{"formula": "FeGaAl", "sg": "I4mm", "xc": "DFT (r2SCAN)", "states at the Fermi level per eV per atom of its element (Fe 3d)": 0.035, "states at the Fermi level per eV per atom of its element (Ga 4s)": 0.003, "states at the Fermi level per eV per atom of its element (Ga 4p)": 0.023, "states at the Fermi level per eV per atom of its element (Al 3p)": 0.028}
{"formula": "La₃Ag₂Al₄", "sg": "C2/m, #12", "xc": "DFT (r2SCAN)", "states at the Fermi level per eV per atom of its element (La 5d)": 1.07, "states at the Fermi level per eV per atom of its element (La 4f)": 0.075, "states at the Fermi level per eV per atom of its element (Ag 4d)": 0.059, "states at the Fermi level per eV per atom of its element (Al 3p)": 0.28}
{"formula": "MgCu₅", "sg": "C2/m, #12", "xc": "DFT (r2SCAN)", "states at the Fermi level per eV per atom of its element (Cu 3d)": 0.088}
{"formula": "CaNiSn₄", "sg": "Cmcm, #63", "xc": "DFT (r2SCAN)", "states at the Fermi level per eV per atom of its element (Ca 3d)": 0.22, "states at the Fermi level per eV per atom of its element (Ni 3d)": 0.43, "states at the Fermi level per eV per atom of its element (Sn 5s)": 0.083, "states at the Fermi level per eV per atom of its element (Sn 5p)": 0.35}